{"compound": "α-cristobalite SiO2(101) with 4.9 OCH3 per nm²", "system": "etch step (*O)3Si(OCH3) + HF(g) + H2O(g) → (*O)3SiF + CH3OH(g) + H2O(g) (HF replacing OCH3, with H2O as the proton's relay), supercell cross-section 1.63 nm²", "method": "rev-vdW-DF2//r2SCAN+rVV10", "remark": "r2SCAN+rVV10 missed its lab check on barriers", "Ea (from the adsorbed state) [eV]": 0.87, "transition-state energy minus the sum of the isolated reactant energies [eV]": -0.24, "ΔE‡_rev (adsorbed products → TS) [eV]": 0.01, "overall activation barrier including desorption (largest uphill energy difference from any state to a later one) [eV]": 0.99}